Calculated properties

With r²SCAN + transition-state theory with r²SCAN vibrations, we obtain for a vacant Zr site in Al3Zr (#221) (remark: this method missed its lab check on diffusion in compounds) a log10(D_defect / cm² s⁻¹) at 300 °C of -31.3.
Calculations on the Si adatom on Si-terminated I4/mmm Pt2Si(110) (ideal cut, lowest-energy termination) with RPBE + transition-state theory with r²SCAN vibrations (remark: the same calculation in r2SCAN missed its lab check on pure metals' adatoms; the barrier is too low for transition-state theory) yield a log10 D of the defect itself, not weighted by its concentration, in cm²/s at 300 °C along [-110] of -4.8, a log10 of the mass-transfer surface diffusivity δ_s·D_s in cm^3/s along [-110] at 100 °C, stoichiometric composition of -33.8, a log10 of the mass-transfer surface diffusivity δ_s·D_s in cm^3/s along [-110] at 300 °C, stoichiometric composition of -25.8 and a log10 of the mass-transfer surface diffusivity δ_s·D_s in cm^3/s along [-110] at 400 °C, stoichiometric composition of -23.5.
Calculations on the Ni vacancy on Al/Ni-terminated D513 Ni2Al3(11-20) (ideal cut) with PBEsol + transition-state theory with r²SCAN vibrations (remark: the same calculation in r2SCAN missed its lab check on pure metals' adatoms; a lower path may exist; this ideal face wouldn't be stable in equilibrium) yield a log10 D of the defect itself, not weighted by its concentration, in cm²/s at 300 °C along [001] of -18.5, a log10 of the mass-transfer surface diffusivity δ_s·D_s in cm^3/s along [001] at 100 °C, stoichiometric composition of -38.1, a log10 of the mass-transfer surface diffusivity δ_s·D_s in cm^3/s along [001] at 300 °C, stoichiometric composition of -27.9 and a log10 of the mass-transfer surface diffusivity δ_s·D_s in cm^3/s along [001] at 400 °C, stoichiometric composition of -25.1.
Calculations on an Al interstitial in CuAl (#12) (cell with β = 125°) with RPBE + transition-state theory with r²SCAN vibrations (remark: the same calculation in r2SCAN missed its lab check on diffusion in compounds; its lowest form is Al on Cu's site plus Cu interstitial; the path runs obliquely to this direction) yield a base-10 logarithm of the a-axis defect diffusivity in cm²/s at 300 °C of -10.2.
Calculations on a vacant Ca site in CaSi2 (#166) with PBEsol + transition-state theory with r²SCAN vibrations (remark: the same calculation in r2SCAN missed its lab check on diffusion in compounds) yield a log10 of the defect diffusivity in the basal plane in cm²/s at 300 °C of -11.5.
Calculations on Zr on Si's site paired with one Si vacancy in ZrSi2 (Cmcm) with PBEsol + transition-state theory with r²SCAN vibrations (remark: the same calculation in r2SCAN missed its lab check on diffusion in compounds; a lower path may exist) yield a log10(D_defect,b / cm² s⁻¹) at 300 °C of -23.7.
With r²SCAN + transition-state theory with r²SCAN vibrations, we obtain for a surface Ta vacancy on Si/Ta-terminated Ta2Si(101) (CuAl2 structure) (ideal cut, lowest-energy termination) (remark: this method missed its lab check on pure metals' adatoms; a lower path may exist; uses lower magnetic states in which it wasn't relaxed; this ideal face wouldn't be stable in equilibrium) a log10 of the defect diffusivity perpendicular to [-1-11] in cm²/s at 300 °C of -31.0.
With PBEsol + transition-state theory with r²SCAN vibrations, we obtain for a vacant Ni site in NiSi (#62) (remark: the same calculation in r2SCAN missed its lab check on diffusion in compounds; a lower path may exist) a log10(D_defect,b / cm² s⁻¹) at 300 °C of -19.0.
With r²SCAN + transition-state theory with r²SCAN vibrations, we obtain for the Al vacancy on fcc Al(110) (ideal cut) (remark: this method missed its lab check on pure metals' adatoms; this ideal face wouldn't be stable in equilibrium) a log10 D of the defect itself, not weighted by its concentration, in cm²/s at 300 °C along [-110] of -6.5.
With PBEsol + transition-state theory with r²SCAN vibrations, we obtain for a Sc interstitial in ScAl (#221) (remark: the same calculation in r2SCAN missed its lab check on diffusion in compounds; its lowest form is Sc on Al's site plus Al interstitial; a lower path may exist) a log10(D_defect / cm² s⁻¹) at 300 °C of -11.5.
With RPBE + transition-state theory with r²SCAN vibrations, we obtain for the Y vacancy on Al-terminated D019 Al3Y(10-11) (ideal cut, lowest-energy termination) (remark: the same calculation in r2SCAN missed its lab check on pure metals' adatoms; its lowest form is Al vacancy plus Al on Y's site; a lower path may exist; this ideal face wouldn't be stable in equilibrium) a log10 of the defect diffusivity perpendicular to [010] in cm²/s at 300 °C of -29.6, a log10 of the surface diffusion coefficient for mass transport times layer thickness, δD_s in cm³/s, at 100 °C across [010] for the stoichiometric crystal of -58.8, a log10 of the surface diffusion coefficient for mass transport times layer thickness, δD_s in cm³/s, at 300 °C across [010] for the stoichiometric crystal of -40.7 and a log10 of the surface diffusion coefficient for mass transport times layer thickness, δD_s in cm³/s, at 400 °C across [010] for the stoichiometric crystal of -35.7.
With r²SCAN + transition-state theory with r²SCAN vibrations, we obtain for Al vacancy in Cu3Al (Pmmn) (with the a axis shorter than b) (remark: this method missed its lab check on diffusion in compounds; its lowest form is Cu vacancy plus Cu on Al's site) a base-10 logarithm of the a-axis defect diffusivity in cm²/s at 300 °C of -12.4.
Calculations on interstitial Sc in ScSi (Cmcm) with r²SCAN + transition-state theory with r²SCAN vibrations (remark: this method missed its lab check on diffusion in compounds; uses lower magnetic states in which it wasn't relaxed) yield a base-10 logarithm of the a-axis defect diffusivity in cm²/s at 300 °C of -9.0.
Calculations on the Rh adatom on Rh-terminated Pnma Rh2Si(100) (ideal cut, lowest-energy termination) with PBEsol + transition-state theory with r²SCAN vibrations (remark: the same calculation in r2SCAN missed its lab check on pure metals' adatoms; a lower path may exist) yield a log10 of the defect diffusivity perpendicular to [010] in cm²/s at 300 °C of -17.2, a log10 of the surface diffusion coefficient for mass transport times layer thickness, δD_s in cm³/s, at 100 °C across [010] for the stoichiometric crystal of -41.0, a log10 of the surface diffusion coefficient for mass transport times layer thickness, δD_s in cm³/s, at 300 °C across [010] for the stoichiometric crystal of -29.8 and a log10 of the surface diffusion coefficient for mass transport times layer thickness, δD_s in cm³/s, at 400 °C across [010] for the stoichiometric crystal of -26.7.
Calculations on the aluminum vacancy at the aluminum-terminated (001) face of Al3Ti in the D022 structure (ideal cut, lowest-energy termination) with r²SCAN + transition-state theory with r²SCAN vibrations (remark: this method missed its lab check on pure metals' adatoms) yield a log10 D_defect (cm²/s) at 300 °C of -4.6, a log10 of the surface mass-transport diffusivity δD (cm³/s) at 100 °C, stoichiometric crystal of -22.0, a log10 of the surface mass-transport diffusivity δD (cm³/s) at 300 °C, stoichiometric crystal of -17.5 and a log10 of the surface mass-transport diffusivity δD (cm³/s) at 400 °C, stoichiometric crystal of -16.2.
Calculations on the ruthenium adatom on a (211)-oriented, Ru/Si-terminated surface of CsCl-structure RuSi (ideal cut) with RPBE + transition-state theory with r²SCAN vibrations (remark: the same calculation in r2SCAN missed its lab check on pure metals' adatoms; its lowest form is Ru on Si's site plus Si adatom; uses lower magnetic states in which it wasn't relaxed; this ideal face wouldn't be stable in equilibrium) yield a log10 D of the defect itself, not weighted by its concentration, in cm²/s at 300 °C along [01-1] of -15.4, a log10 of the mass-transfer surface diffusivity δ_s·D_s in cm^3/s along [01-1] at 100 °C, stoichiometric composition of -56.8, a log10 of the mass-transfer surface diffusivity δ_s·D_s in cm^3/s along [01-1] at 300 °C, stoichiometric composition of -40.3 and a log10 of the mass-transfer surface diffusivity δ_s·D_s in cm^3/s along [01-1] at 400 °C, stoichiometric composition of -35.7.
Calculations on V_Ti-V_Si divacancy in TiSi2 (#70) (with a the shortest axis and c the longest) with r²SCAN + transition-state theory with r²SCAN vibrations (remark: this method missed its lab check on diffusion in compounds; a lower path may exist) yield a log10(D_defect,b / cm² s⁻¹) at 300 °C of -16.0.
With PBEsol + transition-state theory with r²SCAN vibrations, we obtain for a Hf interstitial in HfSi (#62) (remark: the same calculation in r2SCAN missed its lab check on diffusion in compounds; its lowest form is Hf on Si's site plus Si interstitial; a lower path may exist) a base-10 logarithm of the a-axis defect diffusivity in cm²/s at 300 °C of -17.5.
With r²SCAN + transition-state theory with r²SCAN vibrations, we obtain for a Zr interstitial in ZrAl (#63) (remark: this method missed its lab check on diffusion in compounds; its lowest form is Zr on Al's site plus Al interstitial) a log10(D_defect,b / cm² s⁻¹) at 300 °C of -13.3.
With RPBE + transition-state theory with r²SCAN vibrations, we obtain for Ru_Si-V_Si pair in Ru2Si (#62) (remark: the same calculation in r2SCAN missed its lab check on diffusion in compounds; its lowest form is Ru vacancy plus 2 × Ru on Si's site; a lower path may exist) a base-10 logarithm of the a-axis defect diffusivity in cm²/s at 300 °C of -30.2.
Calculations on Pd_Al-V_Al pair in Pd2Al3 (#164) with RPBE + transition-state theory with r²SCAN vibrations (remark: the same calculation in r2SCAN missed its lab check on diffusion in compounds; its lowest form is 2 × Al vacancy plus Pd interstitial; a lower path may exist) yield a log10 of the defect diffusivity in the basal plane in cm²/s at 300 °C of -10.6.
Calculations on a vacant Rh site in RhSi (#62) with RPBE + transition-state theory with r²SCAN vibrations (remark: the same calculation in r2SCAN missed its lab check on diffusion in compounds; a lower path may exist) yield a log10(D_defect,b / cm² s⁻¹) at 300 °C of -22.3.
Calculations on the silicon vacancy on the Si/Ti-terminated (001) face of TiSi in the FeB structure (ideal cut, lowest-energy termination) with PBEsol + transition-state theory with r²SCAN vibrations (remark: the same calculation in r2SCAN missed its lab check on pure metals' adatoms; this ideal face wouldn't be stable in equilibrium) yield a log10 of the defect diffusivity perpendicular to [010] in cm²/s at 300 °C of -23.6, a log10 of the surface diffusion coefficient for mass transport times layer thickness, δD_s in cm³/s, at 100 °C across [010] for the stoichiometric crystal of -63.6, a log10 of the surface diffusion coefficient for mass transport times layer thickness, δD_s in cm³/s, at 300 °C across [010] for the stoichiometric crystal of -44.0 and a log10 of the surface diffusion coefficient for mass transport times layer thickness, δD_s in cm³/s, at 400 °C across [010] for the stoichiometric crystal of -38.6.
Calculations on Zr_Al-V_Al pair in Zr4Al3 (#191) with r²SCAN + transition-state theory with r²SCAN vibrations (remark: this method missed its lab check on diffusion in compounds; a lower path may exist; uses lower magnetic states in which it wasn't relaxed) yield a log₁₀ of the defect's own diffusivity parallel to c (cm²/s, not multiplied by defect concentration) at 300 °C of -51.8.